{"compound": "the aqueous conversion of [TiO(C2H4O2)(H2O)4]²⁺ (distorted octahedral, singlet, ligand bound by 1 carboxyl O, protonated at carboxyl O) to [Ti(C2H4O2)(OH)2(H2O)3]²⁺ (octahedral, singlet, ligand bound by 1 carboxyl O, protonated at carboxyl O)", "system": "balanced by liquid water; ligand, in any protonation state: acetate", "method": "PBE0-D3(BJ)/SMD//B3LYP-D4 with no outer waters", "remark": "not checked against measurements", "ΔG⦵ at 25 °C [kJ/mol]": 5.4}
{"compound": "fluorinated β-Ga2O3(010), with 11.6 F per nm²", "system": "ligand transfer F* + AlCl2(CH3) → Cl* + AlFCl(CH3), which hands Cl to a top Ga atom (originally bonded to 3 F and 2 O), 1.37 nm² cell", "method": "RPBE//r2SCAN+rVV10", "remark": "not checked against measurements; the surface is metastable, as it has a lower form", "adsorption energy of the unreacted molecule (negative = exothermic) [eV]": -1.13, "overall reaction energy, separated reactants to separated products [eV]": -0.44, "reaction energy before product desorption, relative to the separated reactants [eV]": -0.69, "product desorption energy [eV]": 0.25}
{"compound": "hydroxylated m-ZrO2(001), OH_br density = 7.5 nm⁻² (br = bridging)", "system": "reaction O-H* + O-Hf(NEtMe)3* → (O)2Hf(NEtMe)2* + HNEtMe (later ligand exchange; following O-H* + Hf(NEtMe)4 → O-Hf(NEtMe)3* + HNEtMe; the grafted Hf is bonded to two O and one OH of the surface), surface cell area 1.07 nm²", "method": "r2SCAN+rVV10", "remark": "not checked against measurements", "reaction energy ΔEr to the isolated products [eV]": 0.46, "E_rxn to the isolated products, best site sampled [eV]": 0.38, "reaction energy with products still adsorbed [eV]": -0.89, "desorption energy of the gaseous product [eV]": 1.35}
{"compound": "amorphous indium gallium zinc oxide with an atomic ratio of In:Ga:Zn = 10:1:1", "system": "Ga atom (bonded to 5 O; 3.90 Å from the defect) at an O vacancy holding one H (charge -1; as H on metal; the missing O was bonded to 3 In; nearest metals Ga at 1.6 Å, In at 2.1 Å, In at 2.1 Å, In at 2.2 Å and In at 3.9 Å)", "method": "r²SCAN", "remark": "such values missed their lab check; a learned potential made the glass; it may ionize in a larger cell; metals trap two of the electrons, and in HSE06 such forms are almost never as stable as charge +1", "⁷¹Ga quadrupole coupling constant (C_Q) [MHz]": -22.8, "electric field gradient asymmetry parameter": 0.71}
{"compound": "dried amorphous SiO2 substrate with exposed, strained silicon sites and 1.4 × 10¹⁴ free OH groups per cm²", "system": "O atom (in C4H10O3P; bonded to P; accepting an H bond from O) of reacted BuPO3H2 (split into C4H10O3P (on Si) and H (on O)), areal coverage of 0.69 per square nanometer", "method": "PBEsol ΔSCF on r2SCAN+rVV10 geometries", "remark": "not checked against measurements; one small patch, and a learned potential made the glass; the surface is metastable, as it has a lower form; other products may be lower", "core-level O 1s binding-energy shift (relative to O bonded to P in gaseous BuPO3H2) [eV]": 0.38}
{"compound": "reaction Ru(chd)* + O* → Ru(cyclo[CH2CHCHCHCHCH])* + OH* on Ru(10-11)", "system": "chd: 1,3-cyclohexadiene", "method": "optB88-vdW//rev-vdW-DF2", "remark": "this method puts whole depositions too far uphill", "reaction energy at infinite separation of the adsorbed species [eV]": 0.04}
{"compound": "diamond cubic Si", "space_group": "Fd-3m", "system": "interstitial Mg, charge +2, no free-carrier scattering, 1e20 defects/cm³", "method": "PBEsol (partly with r2SCAN force constants) + T-matrix and Boltzmann transport", "remark": "the same calculation in r2SCAN missed its lab check on dopants that give free carriers", "mean defect-induced phonon scattering rate at 1 THz [ns⁻¹]": 0.044, "mean defect-induced phonon scattering rate at 1.5 THz [ns⁻¹]": 0.26, "mean defect-induced phonon scattering rate at 2 THz [ns⁻¹]": 1.0, "mean defect-induced phonon scattering rate at 3 THz [ns⁻¹]": 15, "mean defect-induced phonon scattering rate at 4 THz [ns⁻¹]": 56, "mean defect-induced phonon scattering rate at 6 THz [ns⁻¹]": 120}
{"compound": "Cu (111), bare", "system": "reaction C5H9O2* + H2 → tBuCOOH + H* at a full inhibitor layer of pivalic acid (bound by tBuCOOH → C5H9O2* + ½ H2; 3.4 per nm²), in-plane cell area 1.48 nm², pressure of the gas 10 Pa", "method": "transition-state theory on optB88-vdW//r2SCAN+rVV10", "remark": "r2SCAN+rVV10 missed its lab check on layers' densities and losses", "Arrhenius activation energy at 250 °C, relative to the adsorbed state [eV]": 0.68, "base-10 logarithm of the unimolecular rate constant from the adsorbed state in s⁻¹ at 250 °C": 5.3, "log kb (base 10, backward reaction, s⁻¹) at 250 °C": 8.8, "Arrhenius-form activation energy for release of the gaseous product from the surface at 250 °C [eV]": 0.60, "log10(k_des/s⁻¹) of the gaseous product at 250 °C": 12.1, "base-10 logarithm of the reactive sticking coefficient, 250 °C": -8.7}
{"compound": "amorphous indium gallium zinc oxide with an atomic ratio of In:Ga:Zn = 2:1:3", "system": "O atom (bonded to 1 In and 3 Zn; 2.69 Å from the defect) at an O vacancy holding one H (charge -1; as H on metal; the missing O was bonded to 2 In and 2 Zn; nearest metals Zn at 1.9 Å, In at 1.9 Å, Zn at 2.3 Å, In at 2.6 Å and Zn at 3.7 Å)", "method": "r²SCAN", "remark": "such values missed their lab check; a learned potential made the glass; it may ionize in a larger cell; metals trap two of the electrons, and in HSE06 such forms are almost never as stable as charge +1", "¹⁷O quadrupole coupling constant (C_Q) [MHz]": -1.99, "electric field gradient asymmetry parameter": 0.76}
{"compound": "one Bi atom on suspended single-layer 1H-MoS2 with two vertically aligned S vacancies, one per face", "method": "rev-vdW-DF2 on r2SCAN+rVV10 geometries", "remark": "the same calculation in r2SCAN+rVV10 missed its lab check", "binding energy at the global-minimum site with respect to the free atom, positive if bound [eV]": 2.79, "saddle-point energy for permeation relative to the free atom [eV]": 1.73, "energy of the most strongly bound site measured from the adatom state on the pristine sheet [eV]": -2.39, "relative energy of the pass-through transition state (zero: adatom on pristine sheet) [eV]": 2.14}
{"compound": "HfO2 (Pca2₁) doped with Ce at 6.25% of the cation sublattice", "system": "Hf30Ce2O64 SQS (one configuration), (111) film strained biaxially by +1%, collective polarization reversal with role reversal of polar and spacer layers", "method": "r²SCAN", "remark": "the same calculation in r2SCAN+rVV10 missed its lab check; another path to the same state is lower; real films switch at far lower fields", "forward-switching intrinsic Ec, from the steepest gradient of the energy–polarization path [MV/cm]": 12.0, "homogeneous-switching coercive field from the path's steepest slope, backward [MV/cm]": 11.8}
{"compound": "a-InZnO (In:Zn = 1:3)", "system": "H atom (neighbours Zn at 1.68 Å (which has 4 O), Zn at 2.00 Å (5 O), Zn at 2.24 Å (4 O); nearest O at 2.14 and 2.21 Å) with the most spin in its sphere at interstitial H (charge 0; as H on metal; nearest metals Zn at 1.7 Å, Zn at 2.0 Å, Zn at 2.2 Å, Zn at 2.7 Å and Zn at 2.8 Å)", "method": "HSE06 on r2SCAN geometries", "remark": "a learned potential made the glass; the structure isn't a minimum in HSE06; this form is never the stable one in HSE06", "isotropic part of the ¹H hyperfine tensor [MHz]": 905, "¹H hyperfine coupling tensor principal component (smallest in magnitude) [MHz]": 901, "A_mid(¹H) (hyperfine principal value of intermediate magnitude) [MHz]": 904, "largest-magnitude principal value of the ¹H hyperfine tensor [MHz]": 910}